Simulation summary

[scalar-relativistic r2SCAN] isolated neutral Zr–Tl atom pair, lowest electronic state found, relative to the separated-atom limit (remark: not checked against measurements): interaction energy (0.35 Å apart) = 10881.9 eV, interaction energy (0.4 Å apart) = 7496.9 eV, interaction energy (0.45 Å apart) = 5246.0 eV, interaction energy (0.5 Å apart) = 3744.4 eV, interaction energy (0.6 Å apart) = 2056.1 eV, interaction energy (0.7 Å apart) = 1206.8 eV
[scalar-relativistic CCSD(T)] isolated neutral S–Br atom pair, lowest electronic state found, relative to the separated-atom limit (remark: not checked against measurements): interaction energy (0.9 Å apart) = 159.6 eV, interaction energy (1 Å apart) = 106.4 eV, interaction energy (1.1 Å apart) = 69.65 eV, interaction energy (1.2 Å apart) = 44.31 eV, interaction energy (1.3 Å apart) = 27.25 eV, interaction energy (1.4 Å apart) = 15.99 eV
[scalar-relativistic ωB97M-V] isolated neutral Ca–Mn atom pair, lowest electronic state found, relative to the separated-atom limit (remark: not checked against measurements): interaction energy (1.1 Å apart) = 42.94 eV, interaction energy (1.2 Å apart) = 27.88 eV, interaction energy (1.3 Å apart) = 18.30 eV, interaction energy (1.4 Å apart) = 12.31 eV, interaction energy (1.5 Å apart) = 8.331 eV, interaction energy (1.6 Å apart) = 5.947 eV
[scalar-relativistic CCSD(T)] isolated neutral Cl–La atom pair, lowest electronic state found, relative to the separated-atom limit (remark: not checked against measurements): interaction energy (0.9 Å apart) = 250.9 eV, interaction energy (1 Å apart) = 171.9 eV, interaction energy (1.1 Å apart) = 117.8 eV, interaction energy (1.2 Å apart) = 79.28 eV, interaction energy (1.3 Å apart) = 52.72 eV, interaction energy (1.4 Å apart) = 34.96 eV
[scalar-relativistic PBE0] an isolated pair of neutral Ge and Au atoms, lowest electronic state found, relative to the separate atoms (remark: not checked against measurements): interaction energy (1.4 Å apart) = 29.87 eV, interaction energy (1.5 Å apart) = 17.61 eV, interaction energy (1.6 Å apart) = 9.765 eV, interaction energy (1.8 Å apart) = 1.582 eV, interaction energy (2 Å apart) = -1.589 eV, interaction energy (2.2 Å apart) = -2.616 eV
[scalar-relativistic PBE0] isolated neutral Ti–Zn atom pair, lowest electronic state found, relative to the separated-atom limit (remark: not checked against measurements): interaction energy (1.8 Å apart) = 3.567 eV, interaction energy (2 Å apart) = 1.424 eV, interaction energy (2.2 Å apart) = 0.360 eV, interaction energy (2.4 Å apart) = -0.123 eV
[scalar-relativistic LDA] an isolated pair of neutral Cl and Ag atoms, lowest electronic state found, relative to the separate atoms (remark: not checked against measurements): interaction energy (0.6 Å apart) = 831.9 eV, interaction energy (0.7 Å apart) = 501.1 eV, interaction energy (0.8 Å apart) = 294.8 eV, interaction energy (0.9 Å apart) = 175.6 eV, interaction energy (1 Å apart) = 107.3 eV, interaction energy (1.1 Å apart) = 66.93 eV
[scalar-relativistic CCSD(T)] isolated neutral As–Os atom pair, lowest electronic state found, relative to the separated-atom limit (remark: not checked against measurements; lacks spin-orbit coupling, which matters here): interaction energy (1.6 Å apart) = 8.201 eV, interaction energy (1.8 Å apart) = 0.041 eV, interaction energy (2 Å apart) = -2.590 eV
[scalar-relativistic MP2] isolated neutral B–As atom pair, lowest electronic state found, relative to the separated-atom limit (remark: not checked against measurements): interaction energy (0.35 Å apart) = 972.5 eV, interaction energy (0.4 Å apart) = 699.7 eV, interaction energy (0.45 Å apart) = 502.3 eV, interaction energy (0.5 Å apart) = 364.2 eV, interaction energy (0.6 Å apart) = 201.1 eV, interaction energy (0.7 Å apart) = 118.6 eV
[scalar-relativistic PBE0] isolated neutral He–Lu atom pair, lowest electronic state found, relative to the separated-atom limit (remark: not checked against measurements): interaction energy (2.4 Å apart) = 0.255 eV, interaction energy (2.6 Å apart) = 0.175 eV, interaction energy (2.8 Å apart) = 0.117 eV, interaction energy (3 Å apart) = 0.075 eV, interaction energy (3.25 Å apart) = 0.040 eV
[scalar-relativistic CCSD(T)] isolated neutral Sr–W atom pair, lowest electronic state found, relative to the separated-atom limit (remark: not checked against measurements; lacks spin-orbit coupling, which matters here): interaction energy (1.1 Å apart) = 145.0 eV, interaction energy (1.2 Å apart) = 93.81 eV, interaction energy (1.3 Å apart) = 61.54 eV, interaction energy (1.4 Å apart) = 40.42 eV, interaction energy (1.5 Å apart) = 26.14 eV, interaction energy (1.6 Å apart) = 16.77 eV
[scalar-relativistic r2SCAN] isolated neutral Ge–In atom pair, lowest electronic state found, relative to the separated-atom limit (remark: not checked against measurements): interaction energy (0.3 Å apart) = 9584.0 eV, interaction energy (0.35 Å apart) = 6433.4 eV, interaction energy (0.4 Å apart) = 4533.2 eV, interaction energy (0.5 Å apart) = 2295.4 eV, interaction energy (0.6 Å apart) = 1251.2 eV, interaction energy (0.7 Å apart) = 742.2 eV